{"formula": "m-HfO2", "case": "Mg-for-Hf substitution neighboring Li in an interstitial position, charge 0, spin 1/2, about C1 symmetry, nucleus: Hf with 7 O at 2.08 to 2.25 Å, 2.25 Å from the atom with the most spin", "xc": "HSE06", "remark": "this charge is never the stable one", "integrated spin magnetization in the atom's Voronoi volume [electrons]": -0.011, "PAW-sphere p spin population of the atom [electrons]": -0.001, "atomic d spin population ρd (PAW sphere) [electrons]": -0.011}
{"formula": "4H-SiC", "sg": "P63mc", "case": "Hg on Si's site, 4H polytype, charge +1, spin 3/2, on the hexagonal site of Si, about C3v symmetry, nucleus: Hg with 4 C at 2.18 to 2.19 Å, part of the defect, 2.18 Å from the atom with the most spin", "xc": "r²SCAN on HSE06 geometries", "integrated spin magnetization in the atom's Voronoi volume [electrons]": 0.287}